Simulation summary

optB88-vdW predicts that SnPb₅Cd₂Se₂Te₆ (Fmmm) (remark: doubtful: it includes the strain energy of another functional's geometry) has an excess enthalpy over a mechanical mixture of Pmmm Pb₃CdSeTe₃ and Pmmm Sn₃CdSeTe₃ of 3.107 meV per atom.